Simulation summary

1. Ag at the symmetric tilt GB in hcp Ru with boundary plane (112̄4) and tilt axis [11̄00], replacing Ru, 1.55 solute atoms per nm²: r2SCAN meta-GGA shortest Ag-Ru distance 2.78 Å, Bader charge of the Ag solute -0.10 e, expansion normal to the boundary, relative to the clean one 0.04 Å